PBEsol run on InI (indium monoiodide) (Cmcm), (100) surface, film thickness 7.1 Å finished: E_vac − E_CBM = 3.70 eV